In2Se3 (space group R3m) was studied in rev-vdW-DF2, where its theoretical density equals 5.62 g/cm³ and its ΔE vs. competing phases equals -24 meV per atom. Measurements on In2Se3 (hexagonal) find a density of 5.8 g/cm³ (298 K).
Within r²SCAN+rVV10, KCu9 (space group P-31m) is found to have a theoretical density of 6.35 g/cm³, a ΔE vs. competing phases of 155 meV per atom, an E_coh of 3.66 eV/atom and a DOS at E_F of 0.34 per eV per atom.
HfTiW4 (space group F-43m) was studied in r2SCAN, where its theoretical density equals 15.04 g/cm³, its ΔE vs. competing phases equals 61 meV per atom, its E_coh equals 7.21 eV/atom and its DOS at E_F equals 0.36 per eV per atom.
Within r2SCAN, Y3IrTe2 (space group P-3m1) is found to have a theoretical density of 7.06 g/cm³, a ΔE vs. competing phases of 52 meV per atom, an E_coh of 5.35 eV/atom and a DOS at E_F of 0.30 per eV per atom.
Within r2SCAN, Al4SiO8 (space group C2/m) is found to have a theoretical density of 3.55 g/cm³, a ΔE vs. competing phases of 61 meV per atom and an E_coh of 6.40 eV/atom. Experiment gives Al4SiO8 (2:1 mullite, Pbam) a density of 3.125 g/cm³ (298 K, X-ray diffraction).
calcite-type InBO3 was studied in r2SCAN, where its theoretical density equals 5.50 g/cm³, its ΔE vs. competing phases equals -90 meV per atom and its E_coh equals 5.71 eV/atom.
Within r2SCAN, Ge7Si (space group P-43m) is found to have a theoretical density of 4.96 g/cm³, a ΔE vs. competing phases of 3 meV per atom and an E_coh of 3.97 eV/atom.
Within r²SCAN+U, CoTi4(PO4)6 (space group R-3) is found to have a theoretical density of 3.11 g/cm³ and a ΔE vs. competing phases of -2 meV per atom.
Within r2SCAN, GaTi36O18 (space group P-3m1) is found to have a theoretical density of 5.17 g/cm³, a ΔE vs. competing phases of 22 meV per atom, an E_coh of 5.99 eV/atom and a DOS at E_F of 0.32 per eV per atom.
Within r2SCAN, Tl2WO6 (space group Pbcn) is found to have a theoretical density of 9.46 g/cm³, a ΔE vs. competing phases of 13 meV per atom and an E_coh of 4.69 eV/atom.
Within PBEsol, Pd5PtSb2 (space group Pbam) is found to have a theoretical density of 12.63 g/cm³, a ΔE vs. competing phases of 61 meV per atom and a DOS at E_F of 0.80 per eV per atom.
RaMgSi (space group P4/nmm) was studied in r2SCAN, where its theoretical density equals 5.14 g/cm³, its ΔE vs. competing phases equals -92 meV per atom, its E_coh equals 2.98 eV/atom and its DOS at E_F equals 0.09 per eV per atom.
Within r²SCAN+rVV10, TiSi2-type TiGe2 is found to have a theoretical density of 6.82 g/cm³, a ΔE vs. competing phases of 23 meV per atom, an E_coh of 4.78 eV/atom and a DOS at E_F of 0.33 per eV per atom. Measurements on TiGe2 (Fddd) find a density of 6.69 g/cm³ (TiSi2 type, X-ray).
Ta2NbC3 (space group I4/mmm) was studied in r2SCAN, where its theoretical density equals 12.17 g/cm³, its ΔE vs. competing phases equals 9 meV per atom, its E_coh equals 8.21 eV/atom and its DOS at E_F equals 0.27 per eV per atom.
Within r2SCAN, hcp Ag (space group P63/mmc) is found to have a theoretical density of 10.33 g/cm³, a ΔE vs. competing phases of 6 meV per atom, an E_coh of 2.86 eV/atom and a DOS at E_F of 0.27 per eV per atom. When Ag (Fm-3m) is measured, the cohesive energy is 2.95 eV per atom (0 K). When Ag (cubic close-packed, Fm-3m) is measured, the density is 10.5 g/cm³.
ErMn2Si2 (space group I4/mmm) was studied in r2SCAN, where its theoretical density equals 7.15 g/cm³, its ΔE vs. competing phases equals -56 meV per atom and its DOS at E_F equals 0.37 per eV per atom.